r2SCAN+rVV10, for its lowest face gives Sr4BeSb2Te2 in Pccm, No. 49 a surface formation energy per unit area of 0.41 J/m^2 and an ionization potential of the surface of 3.83 eV.
r2SCAN, for its lowest face gives BaCu9Al4 in I4/mcm, No. 140 a surface formation energy per unit area of 1.24 J/m^2 and a Φ of 2.91 eV.
r2SCAN, for its lowest face predicts that Zr3Ge2AsSeS2 in P-4m2, No. 115 has a surface formation energy per unit area of 0.14 J/m^2 and a Φ of 4.56 eV.
r2SCAN, for its lowest face predicts that Cs5Nb12O32 in P2/m, No. 10 has a surface formation energy per unit area of 0.15 J/m^2 and a Φ of 1.66 eV.
r2SCAN, for its lowest face predicts that Zr7Pb2C6 in P-3m1, No. 164 has a surface formation energy per unit area of 0.16 J/m^2 and a Φ of 4.83 eV.
r2SCAN, for its lowest face gives Sc3Ti3C4 in P-3m1 a surface formation energy per unit area of 1.55 J/m^2 and a Φ of 3.39 eV.
r2SCAN+rVV10, for its lowest face gives Na2Mo6Se3S3 in P-3, No. 147 a surface formation energy per unit area of 0.29 J/m^2 and an ionization potential of the surface of 3.91 eV.
r2SCAN, for its lowest face gives LiAsTeO6 in P-31c a surface formation energy per unit area of 0.26 J/m^2 and an ionization potential of the surface of 7.89 eV.